Computed values

Crystal	Space group	System	Theory	Remark	Result
intermetallic Lu2IrCo	P4/mmm, tetragonal	at 10 GPa	DFT-HSE06	-	D(E) averaged from about 0.2 eV below to about 0.2 eV above EF 0.272 states/eV per atom; spin polarization near the Fermi level 6.33 %; maximum local spin moment 1.503 Bohr magnetons
Hf4Ru5Li	P4/mmm	on the lattice of Hf4Ru5Zn	r2SCAN+SOC	doubtful: the average over energy may be far from the value at the Fermi level itself, and can even change the other way	D(E) averaged from about 0.2 eV below to about 0.2 eV above EF 0.600 states/eV per atom
intermetallic IrCu3	C2/m, monoclinic	+2% biaxial strain in the (001) plane	DFT (LDA)	-	D(E) averaged from about 0.2 eV below to about 0.2 eV above EF 0.665 states/eV per atom; ⟨vF⟩ 3.832 10⁵ m/s
ZrTaSe4	P-3m1	-	r2SCAN+D3(BJ)	-	D(E) averaged from about 0.2 eV below to about 0.2 eV above EF 0.415 states/eV per atom
sodium hafnium chloride NaHf2Cl6	P-31m, trigonal	-	PBEsol+SOC	-	D(E) averaged from about 0.2 eV below to about 0.2 eV above EF 0.821 states/eV per atom
intermetallic Au7Al3	C2/m, monoclinic	-	MS-B86bl	-	D(E) averaged from about 0.2 eV below to about 0.2 eV above EF 0.247 states/eV per atom
intermetallic Lu2ZnNi2	Immm, orthorhombic	-4.5% uniaxial strain along [100]	DFT-PBEsol	-	D(E) averaged from about 0.2 eV below to about 0.2 eV above EF 0.740 states/eV per atom; E(ε) − E(0) 12.19 meV atom⁻¹; σ (uniaxial, tension positive) -4.478 GPa
magnesium cadmium hydride Mg2CdH6	Fm-3m, cubic	on the lattice of Mg2FeH6	DFT-r2SCAN	-	D(E) averaged from about 0.2 eV below to about 0.2 eV above EF 0.091 states/eV per atom
Mn6Si3Ge	R3m	at 6 GPa	DFT-PBEsol	-	D(E) averaged from about 0.2 eV below to about 0.2 eV above EF 0.940 states/eV per atom; spin polarization near the Fermi level 60.96 %; maximum local spin moment 0.970 Bohr magnetons
barium germanide BaGe2	P6/mmm, hexagonal	-	OFR2	-	D(E) averaged from about 0.2 eV below to about 0.2 eV above EF 0.475 states/eV per atom
tin zirconium molybdenum selenide SnZrMoSe6	P3m1, trigonal	-	DFT-r2SCAN	-	D(E) averaged from about 0.2 eV below to about 0.2 eV above EF 0.223 states/eV per atom
MgCa2GeN	P4/mmm, tetragonal	-	AM05	-	D(E) averaged from about 0.2 eV below to about 0.2 eV above EF 0.475 states/eV per atom
rubidium silver fluoride Rb2AgF5	P4/mmm, tetragonal	-1.5% uniaxial strain along [100], other dimensions held	DFT (LDA)	-	D(E) averaged from about 0.2 eV below to about 0.2 eV above EF 0.539 states/eV per atom; E(ε) − E(0) 0.550 meV atom⁻¹; σ (uniaxial, tension positive) -0.924 GPa
scandium zirconium nitride ScZrN	P-6m2, hexagonal	-	SCAN	-	D(E) averaged from about 0.2 eV below to about 0.2 eV above EF 0.347 states/eV per atom
hexagonal WC	P-6m2, hexagonal	+2.4% uniaxial strain along [1-100]	MN15-L	-	D(E) averaged from about 0.2 eV below to about 0.2 eV above EF 0.134 states/eV per atom
Au4CuAg4	I-42m	-	DFT-r2SCAN	-	D(E) averaged from about 0.2 eV below to about 0.2 eV above EF 0.254 states/eV per atom
barium tin sulfide BaSnS3	Pm-3m, cubic	at 12 GPa	r2SCAN+SOC	-	D(E) averaged from about 0.2 eV below to about 0.2 eV above EF 0.293 states/eV per atom
IrBaSiO6	P312, trigonal	on the lattice of BaIrGeO6	optB88-vdW	-	D(E) averaged from about 0.2 eV below to about 0.2 eV above EF 0.668 states/eV per atom; spin polarization near the Fermi level 25.54 %; maximum local spin moment 0.544 Bohr magnetons
intermetallic TiFe4In	F-43m, cubic	+0.8% biaxial strain in the (111) plane	OFR2	doubtful	D(E) averaged from about 0.2 eV below to about 0.2 eV above EF 0.625 states/eV per atom; spin polarization near the Fermi level 10.98 %; maximum local spin moment 1.900 Bohr magnetons
intermetallic YRh2GaPb	P4/nmm, tetragonal	-	DFT-HSE06	doubtful: it relaxed to a cell whose proportions differ from the given one's by over 8%	D(E) averaged from about 0.2 eV below to about 0.2 eV above EF 0.545 states/eV per atom
intermetallic Cu2MnGa	Fm-3m, cubic	-	DFT (LDA)	-	D(E) averaged from about 0.2 eV below to about 0.2 eV above EF 0.337 states/eV per atom; ⟨vF⟩ 7.314 10⁵ m/s; spin polarization near the Fermi level 0.62 %; maximum local spin moment 3.460 Bohr magnetons
VSnS2Se2	Pm	+1.5% biaxial strain in the (100) plane	r2SCAN+rVV10	-	D(E) averaged from about 0.2 eV below to about 0.2 eV above EF 0.431 states/eV per atom; spin polarization near the Fermi level 59.92 %; maximum local spin moment 1.212 Bohr magnetons
PtAg6	I4/mmm	on the lattice of NiAg6	DFT-PBEsol	-	D(E) averaged from about 0.2 eV below to about 0.2 eV above EF 0.310 states/eV per atom
SrFeHgGa2	P4/mmm	-	DFT-PBEsol	not the ground state; doubtful	D(E) averaged from about 0.2 eV below to about 0.2 eV above EF 0.457 states/eV per atom
RePd5	Cmmm	-1.2% biaxial strain in the (001) plane	optPBE-vdW	-	D(E) averaged from about 0.2 eV below to about 0.2 eV above EF 1.014 states/eV per atom; E(ε) − E(0) 3.748 meV atom⁻¹; direction-averaged in-plane stress σip (positive for tension) -3.307 GPa
titanium antimonide TiSb	P213, cubic	on the lattice of ZrSb	DFT-r2SCAN	-	D(E) averaged from about 0.2 eV below to about 0.2 eV above EF 0.664 states/eV per atom; G_VRH 30.32 GPa; modulus of elasticity (Hill average) 75.92 GPa; elastic stiffness constant C11 103.6 GPa; elastic stiffness constant C12 24.79 GPa; elastic stiffness constant C44 25.42 GPa
iron iridium rhodium silicide Fe4IrRhSi2	P-4m2, tetragonal	-	DFT-HSE06	-	D(E) averaged from about 0.2 eV below to about 0.2 eV above EF 0.350 states/eV per atom; spin polarization near the Fermi level -5.22 %; maximum local spin moment 3.216 Bohr magnetons
intermetallic Cr3Pd4	I4/mmm, tetragonal	-	DFT-PBEsol	doubtful	D(E) averaged from about 0.2 eV below to about 0.2 eV above EF 1.294 states/eV per atom
Ge3Si2C	P3m1, trigonal	-	MS1	-	D(E) averaged from about 0.2 eV below to about 0.2 eV above EF 0.076 states/eV per atom
Pd2Si	Fm-3m	-	GW (G₀W₀@PBEsol)	-	D(E) averaged from about 0.2 eV below to about 0.2 eV above EF 0.575 states/eV per atom; ⟨vF⟩ 5.433 10⁵ m/s
Sr2RuAlSe6	Fm-3m	-	DFT (LDA)	-	D(E) averaged from about 0.2 eV below to about 0.2 eV above EF 1.075 states/eV per atom; spin polarization near the Fermi level 3.08 %; maximum local spin moment 0.225 Bohr magnetons
Ta4Ru3Co	I4/mmm	-	OFR2	-	D(E) averaged from about 0.2 eV below to about 0.2 eV above EF 0.858 states/eV per atom; spin polarization near the Fermi level -5.56 %; maximum local spin moment 1.390 Bohr magnetons